First-principles data

1. third transition state in the aqueous cleavage of the Si-N bond of Si(OSiH3)3-NHSiH3 (a cluster model of silicon oxynitride) by H2F3⁻, 3 further explicit waters, etchant at 1 mol/L, associative path; at this point: Si-N breaks: B3LYP-D4/C-PCM Si-N bond distance (bond to the leaving group) 2.495 Å, imag. freq. (abs. value) 152 cm⁻¹
2. initial intermediate formed as H<sub>3</sub>PO<sub>4</sub> with H<sub>3</sub>O⁺ breaks the Si-N bond of the silicon nitride model cluster Si(NH<sub>2</sub>)<sub>2</sub>(OH)-NH<sub>2</sub> in aqueous solution, 3 further explicit waters, etchant at 1 mol/L, its parts already together, associative path; at this point: adduct: B3LYP-D4/C-PCM Si-N bond distance (bond to the leaving group) 1.949 Å
3. aqueous SiF3-NHSiF3, before any attack on the bond shown by the dash: B3LYP-D4/C-PCM Si-N bond distance (bond to the leaving group) 1.685 Å
4. second intermediate in the aqueous cleavage of the Si-N bond of Si(NHSiH3)2(NH2)-NHSiH3 (a cluster model of silicon nitride) by HF with HCl, 3 further explicit waters, etchant at 1 mol/L, its parts already together, associative path; at this point: adduct: B3LYP-D4/C-PCM Si-N bond distance (bond to the leaving group) 1.720 Å, Si–F bond distance (new bond) 1.731 Å, angle between the newly formed bond and the leaving-group bond 90 °
5. first intermediate in the aqueous cleavage of the Si-N bond of Si(OSiH3)(NH2)2-NHSiH3 (a cluster model of silicon oxynitride) by two HF, 3 further explicit waters, etchant at 1 mol/L, its parts already together, associative path; at this point: adduct: B3LYP-D4/C-PCM Si-N bond distance (bond to the leaving group) 1.726 Å, Si–F bond distance (new bond) 1.733 Å, angle between the newly formed bond and the leaving-group bond 91 °
6. second transition state in the aqueous cleavage of the Si-N bond of SiF2-NH in the ring SiF2NH(SiH2NH) (a cluster model of silicon nitride) by HF with H3O⁺, 3 further explicit waters, etchant at 1 mol/L, its parts already together, associative path; at this point: Si-N breaks: B3LYP-D4/C-PCM (remark: a structure keeps a stray imaginary mode) Si-N bond distance (bond to the leaving group) 2.510 Å, imag. freq. (abs. value) 161 cm⁻¹
7. the third transition state in the aqueous cleavage of the Si-N bond of Si(OH)2F-NHSiH3 (a cluster model of silicon nitride) by HO2⁻ (keeping its O-O bond), 3 further explicit waters, etchant at 1 mol/L, associative path; at this point: Si-N breaks: B3LYP-D4/C-PCM Si-N bond distance (bond to the leaving group) 2.431 Å, imag. freq. (abs. value) 165 cm⁻¹
8. transition state of the gas-phase reaction Mo(N(CH3)2)4 + Si(NH2)4 → Mo(N(CH3)2)3(NH2) + Si(NH2)3(N(CH3)2), singlet path, step 1 of 2; second reactant: a molecular model of an amino group; surface modeled: silicon nitride: ωB97X-D3(BJ) Si–N separation for the bond created by the reaction 2.89 Å, Mayer bond order for the silicon–nitrogen bond established in the course of the reaction 0.04
9. the second transition state in the aqueous cleavage of the Si-N bond of Si(NH2)2(OH)-NHSiH3 (a cluster model of silicon nitride) by acid hydrolysis with H3O⁺, 4 further explicit waters, etchant at 1 mol/L, associative path; at this point: H transfer: B3LYP-D4/C-PCM Si-N bond distance (bond to the leaving group) 1.736 Å, imag. freq. (abs. value) 267 cm⁻¹
10. the fourth transition state in the aqueous cleavage of the Si-N bond of Si(NH2)2(OH)-NHSiH3 (a cluster model of silicon nitride) by acid hydrolysis with H3O⁺, 6 further explicit waters, etchant at 1 mol/L, associative path; at this point: 2 H transfers: B3LYP-D4/C-PCM Si-N bond distance (bond to the leaving group) 1.735 Å, imag. freq. (abs. value) 662 cm⁻¹
11. first intermediate in the wet etching of silicon nitride by HF<sub>2</sub>⁻(aq), modeled as Si-N bond breaking in the Si(OH)<sub>3</sub>-NHSiH<sub>3</sub> cluster, no further explicit waters, etchant at 1 mol/L, associative path; at this point: adduct: B3LYP-D4/C-PCM Si-N bond distance (bond to the leaving group) 1.737 Å, Si–F bond distance (new bond) 1.750 Å, angle between the newly formed bond and the leaving-group bond 91 °
12. the first intermediate in the aqueous cleavage of the Si-N bond of Si(NH2)F2-N(SiH3)2 (a cluster model of silicon nitride) by H3PO4 with H3O⁺, 3 further explicit waters, etchant at 1 mol/L, its parts already together, associative path; at this point: adduct: B3LYP-D4/C-PCM Si-N bond distance (bond to the leaving group) 1.720 Å, Si–O bond distance (new bond) 1.798 Å, angle between the newly formed bond and the leaving-group bond 92 °